compound; system; method; d(N–Ti) of the new bond in the product [Å]
fluorine-terminated TiN(111) with fluorine on every site that the next nitrogen layer would occupy; reaction F* + aniline → NHPh* + HF, surface cell area 0.93 nm²; r2SCAN+rVV10; 2.19